Simulation summary

According to PBE0-D3(BJ)//ωB97X-D3(BJ), the reaction of SiCl(NH₂)₃ with NH₃ to form Si(NH₂)₄ and HCl in the gas phase (remark: the same calculation in ωB97M-V missed its lab check on activation energies) has a H(TS) − ΣH(isolated starting reactants) at 298 K for step 2 of 2 on the singlet path of -9.1 kJ mol⁻¹.
At the ωB97M-V//ωB97X-D3(BJ) level, IrCl(CO)₃ + SiH(CH₃)₃ → IrH(CO)₃ + SiCl(CH₃)₃ (gas-phase ligand exchange) (remark: not checked against measurements) shows a H(TS) − ΣH(isolated starting reactants) at 298 K for step 2 of 2 on the singlet path of 25.5 kJ mol⁻¹.
At the ωB97M-V//ωB97X-D3(BJ) level, IrCl₃ + SiH₂Cl₂ → Ir(SiHCl₂)Cl₂ + HCl (silylation, gas phase) (remark: not checked against measurements; strong spin-orbit coupling is left out) shows a relative enthalpy of the triplet transition state for step 1 of 2 at 298 K (separated reactants = 0) of -80.5 kJ mol⁻¹.
According to r2SCAN-D4//ωB97X-D3(BJ), the gas-phase ligand exchange Ni(Me-amd)2 + AlH3 → NiH(Me-amd) + AlH2(Me-amd) (Me-amd: N,N'-dimethylacetamidinate) (remark: not checked against measurements) has a relative enthalpy of the triplet transition state for step 2 of 2 at 298 K (separated reactants = 0) of -160.2 kJ mol⁻¹.
According to PW6B95-D3(BJ)//ωB97X-D3(BJ), the gas-phase protolysis Pt(MeCp)(CH3)2I + HI → Pt(MeCp)(CH3)I2 + CH4 (remark: the same calculation in ωB97M-V missed its lab check on activation energies; a run didn't converge) has a H(TS) − ΣH(isolated starting reactants) at 298 K for step 1 of 2 on the singlet path of 91.2 kJ mol⁻¹.
At the PBE0-D3(BJ)//ωB97X-D3(BJ) level, the gas-phase ligand exchange Co(Me-amd)2 + Al(CH3)3 → Co(Me-amd)(CH3) + Al(Me-amd)(CH3)2 (Me-amd: N,N'-dimethylacetamidinate) (remark: not checked against measurements) shows an enthalpy of TS 2 of 2 at 298 K relative to the separated reactants, quartet surface of -78.2 kJ mol⁻¹.
At the PBE0-D3(BJ)//ωB97X-D3(BJ) level, the gas-phase ligand-exchange reaction (C5H5)Mo(CO)2(C3H5) + GeH₄ → (C5H5)Mo(CO)2H + GeH₃CH₂CHCH₂ (remark: not checked against measurements) shows a H(TS) − ΣH(isolated starting reactants) at 298 K for step 1 of 2 on the singlet path of 153.6 kJ mol⁻¹.
At the ωB97M-V//ωB97X-D3(BJ) (ωB97X-V for some structures) level, NiCl₂ + SiH₂Cl₂ → NiHCl + SiHCl₃ (gas-phase ligand exchange) (remark: not checked against measurements) shows a relative enthalpy of the triplet transition state for step 1 of 2 at 298 K (separated reactants = 0) of 23.1 kJ mol⁻¹.
According to PBE0-D3(BJ)//ωB97X-D3(BJ) (ωB97X-V for some structures), the gas-phase silylation Ni(dmap)2 + SiH2Cl2 → Ni(SiHCl2)(dmap) + Hdmap (Hdmap: 1-dimethylamino-2-propanol, dmap: 1-dimethylamino-2-propoxide) (remark: not checked against measurements) has a relative enthalpy of the triplet transition state for step 1 of 2 at 298 K (separated reactants = 0) of 27.0 kJ mol⁻¹.
According to ωB97M-V//ωB97X-D3(BJ), the gas-phase reaction of Hf(N(CH₃)₂)4 with SiH₂Cl₂ to form Hf(N(CH₃)₂)3(SiHCl₂) and HN(CH₃)₂ (remark: not checked against measurements; part of the path wasn't followed, so the barrier may be higher) has a H(TS) − ΣH(isolated starting reactants) at 298 K for step 2 of 2 on the singlet path of 27.9 kJ mol⁻¹.
According to PW6B95-D3(BJ)//ωB97X-D3(BJ), the gas-phase ligand exchange Ru(acac)2(CO)2 + Al(CH3)2Cl → Ru(acac)Cl(CO)2 + Al(acac)(CH3)2 (acac: acetylacetonate) (remark: not checked against measurements) has a H(TS) − ΣH(isolated starting reactants) at 298 K for step 2 of 2 on the singlet path of -85.8 kJ mol⁻¹.
According to ωB97M-V//ωB97X-D3(BJ), CrO₂Cl₂ + AlH(CH₃)₂ → CrH(O)₂Cl + Al(CH₃)₂Cl (gas-phase ligand exchange) (remark: not checked against measurements; one step's saddle wasn't found in DFT) has a H(TS) − ΣH(isolated starting reactants) at 298 K for step 1 of 2 on the singlet path of -17.2 kJ mol⁻¹.
According to ωB97M-V//ωB97X-D3(BJ), the gas-phase ligand exchange Ir(EtCp)(CO)2 + AlH3 → IrH(CO)2 + AlH2(EtCp) (remark: not checked against measurements; one step's saddle wasn't found in DFT) has a H(TS) − ΣH(isolated starting reactants) at 298 K for step 1 of 2 on the singlet path of 29.9 kJ mol⁻¹.
At the ωB97M-V//ωB97X-D3(BJ) level, Mo(CH₂CHCH₂)₄ + BH₃ → MoH(CH₂CHCH₂)₃ + BH₂CH₂CHCH₂ (gas-phase ligand exchange) (remark: not checked against measurements) shows a H(TS) − ΣH(isolated starting reactants) at 298 K for step 1 of 2 on the singlet path of 45.1 kJ mol⁻¹.
At the PBE0-D3(BJ)//ωB97X-D3(BJ) level, the gas-phase addition Ta((CH₃)₃CN)(N(CH₃)₂)3 + SiH₂Cl₂ -> Ta(SiH₂ClNC(CH₃)₃)(N(CH₃)₂)3Cl (remark: not checked against measurements) shows a H(TS) − ΣH(isolated starting reactants) at 298 K for step 1 of 2 on the singlet path of -6.3 kJ mol⁻¹.
According to ωB97M-V//ωB97X-D3(BJ), the gas-phase oxidative addition Mo(EtCp)2 + SiH4 → MoH(EtCp)2(SiH3) (remark: this method missed its lab check on activation energies; part of the path wasn't followed, so the barrier may be higher) has an enthalpy of activation at 298 K from the separated reactants, triplet pathway of 46.9 kJ mol⁻¹.
According to PBE0-D3(BJ)//ωB97X-D3(BJ), the gas-phase reaction Hf(N(CH3)2)3Cp + Si(NH2)4 → Hf(N(CH3)2)2(NH2)Cp + Si(NH2)3(N(CH3)2) (second reactant: a molecular model of an amino group; surface modeled: silicon nitride) (remark: not checked against measurements; DFT didn't confirm the whole path) has a H(TS) − ΣH(isolated starting reactants) at 298 K for step 1 of 2 on the singlet path of 0.0 kJ mol⁻¹.
At the ωB97M-V//ωB97X-D3(BJ) level, the reaction of Rh(CH₂CHCH₂)(CO)₂ with PH₃ to form Rh(PH₂)(CO)₂ and CH₃CHCH₂ in the gas phase (remark: this method missed its lab check on activation energies) shows a H(TS) − ΣH(isolated starting reactants) at 298 K for step 1 of 2 on the singlet path of 44.8 kJ mol⁻¹.
According to ωB97M-V//ωB97X-D3(BJ), the gas-phase protolysis Pt(MeCp)(CH3)2Cl + HCl → Pt(MeCp)(CH3)Cl2 + CH4 (remark: this method missed its lab check on activation energies) has a H(TS) − ΣH(isolated starting reactants) at 298 K for step 1 of 2 on the singlet path of 123.3 kJ mol⁻¹.
At the PBE0-D3(BJ)//ωB97X-D3(BJ) level, the gas-phase protolysis WHCp2F + HF → WCp2F2 + H2 (remark: the same calculation in ωB97M-V missed its lab check on activation energies; DFT didn't confirm the whole path; part of the path wasn't followed, so the barrier may be higher) shows a H(TS) − ΣH(isolated reactants) at 298 K for the singlet path of 148.2 kJ mol⁻¹.
According to PBE0-D3(BJ)//ωB97X-D3(BJ), WOF₄ + Al(C₂H₅)₃ → WO(C₂H₅)F₃ + Al(C₂H₅)₂F (gas-phase ligand exchange) (remark: not checked against measurements) has a H(TS) − ΣH(isolated starting reactants) at 298 K for step 1 of 2 on the singlet path of -32.5 kJ mol⁻¹.
According to PW6B95-D3(BJ)//ωB97X-D3(BJ), the vapor-phase ligand-exchange reaction of Zr(N(CH₃)₂)4 with SiH₂Cl₂ to Zr(N(CH₃)₂)3Cl + SiH₂ClN(CH₃)₂ (remark: not checked against measurements) has a H(TS) − ΣH(isolated starting reactants) at 298 K for step 2 of 2 on the singlet path of -51.2 kJ mol⁻¹.
According to r2SCAN-D4//ωB97X-D3(BJ), the gas-phase ligand exchange MoO2I2 + Al(N(CH3)2)3 → MoO2(N(CH3)2)I + Al(N(CH3)2)2I (remark: not checked against measurements) has a H(TS) − ΣH(isolated starting reactants) at 298 K for step 1 of 2 on the singlet path of -37.3 kJ mol⁻¹.
According to PBE0-D3(BJ)//ωB97X-D3(BJ), TaF₅ + BBr₃ → TaBrF₄ + BBr₂F (gas-phase ligand exchange) (remark: not checked against measurements; part of the path wasn't followed, so the barrier may be higher) has a H(TS) − ΣH(isolated reactants) at 298 K for the singlet path of -4.2 kJ mol⁻¹.
According to PBE0-D3(BJ)//ωB97X-D3(BJ), the reaction of PtF₆ with CH₃CH₂OH to form Pt(CH₃CH₂O)F₅ and HF in the gas phase (remark: the same calculation in ωB97M-V missed its lab check on activation energies; strong spin-orbit coupling is left out) has a relative enthalpy of the triplet transition state for step 1 of 2 at 298 K (separated reactants = 0) of -44.4 kJ mol⁻¹.
At the CCSD(T)//ωB97X-D3(BJ) level, the gas-phase reaction between WO₂Cl₂ and GeH₂ yielding the insertion product WO₂(GeH₂Cl)Cl (remark: the same calculation in ωB97M-V missed its lab check on activation energies; its basis overbinds saddles with such heavy atoms, so the barrier is probably too low) shows a H(TS) − ΣH(isolated starting reactants) at 298 K for step 2 of 2 on the singlet path of -129.4 kJ mol⁻¹.
According to r2SCAN-D4//ωB97X-D3(BJ), the reaction of Pt(acac)2 with BCl₃ in the gas phase to give Pt(acac)Cl and BCl₂OC(CH₃)(CHC(CH₃)(O)) (acac: acetylacetonate) (remark: not checked against measurements) has a H(TS) − ΣH(isolated starting reactants) at 298 K for step 1 of 2 on the singlet path of 36.9 kJ mol⁻¹.
At the r2SCAN-D4//ωB97X-D3(BJ) level, the gas-phase ligand exchange Ir(hfac)(CO)2 + Si2H6 → IrH(CO)2 + CF3C(O)CHC(CF3)OSiH2SiH3 (hfac: hexafluoroacetylacetonate) (remark: not checked against measurements; DFT didn't confirm the whole path; part of the path wasn't followed, so the barrier may be higher) shows a H(TS) − ΣH(isolated starting reactants) at 298 K for step 1 of 2 on the singlet path of 64.8 kJ mol⁻¹.
At the PW6B95-D3(BJ)//ωB97X-D3(BJ) level, PtF₆ + In(CH₃)₃ → Pt(CH₃)F₅ + In(CH₃)₂F (gas-phase ligand exchange) (remark: not checked against measurements; one step's saddle wasn't found in DFT; strong spin-orbit coupling is left out) shows a relative enthalpy of the triplet transition state for step 2 of 2 at 298 K (separated reactants = 0) of -346.4 kJ mol⁻¹.
At the ωB97M-V//ωB97X-D3(BJ) level, the gas-phase reaction Ru(C2H5)Cp(CO)2 + SiH3OH → Ru(OSiH3)Cp(CO)2 + C2H6 (second reactant: a molecular model of a lone silanol, in its smallest model; surface modeled: silica) (remark: not checked against measurements) shows a H(TS) − ΣH(isolated starting reactants) at 298 K for step 2 of 2 on the singlet path of 73.8 kJ mol⁻¹.
At the PBE0-D3(BJ)//ωB97X-D3(BJ) (ωB97X-V for some structures) level, the gas-phase ligand exchange CoCp2 + Al(CH3)3 → Co(CH3)Cp + Al(CH3)2Cp (remark: not checked against measurements; spin-contaminated) shows a relative enthalpy of the transition state at 298 K, doublet path, step 2/2, versus separated reactants of 61.8 kJ mol⁻¹.
According to PBE0-D3(BJ)//ωB97X-D3(BJ), Ti(CH₃)Cl₃ + Al(C₂H₅)₃ → Ti(C₂H₅)(CH₃)Cl₂ + Al(C₂H₅)₂Cl (gas-phase ligand exchange) (remark: not checked against measurements; DFT didn't confirm the whole path; a lower saddle may exist) has a H(TS) − ΣH(isolated starting reactants) at 298 K for step 1 of 2 on the singlet path of -28.1 kJ mol⁻¹.